First-principles data

r²SCAN ΔSCF gives Ba_Hf-Ba_Hf in monoclinic hafnium dioxide (space group P2_1/c) (charge 0, on the O site with 3 Hf at 2.04 to 2.14 Å, atom: Ba with 10 O at 2.34 to 3.25 Å, part of the defect) (remark: such values missed their lab check, which had only other elements) a Ba 3d core-level shift with respect to Ba_Hf in the -2 charge state of 2.05 eV, an initial-state contribution to the Ba 3d core-level shift relative to substitutional Ba on the Hf site in charge state -2 of 2.11 eV and a final-state contribution to the Ba 3d core-level shift relative to Ba on the Hf site in charge state -2 of -0.06 eV.